Simulation summary

Compound; Space group; Case; Method; Energy of formation [eV/atom]
cubic VRu₃; Pm3̄m; -; SOGGA; -0.07
orthorhombic Pb₃SnSe₂S₂; Pmm2; m/n superlattice, m = 2, n = 2; r²SCAN; -0.60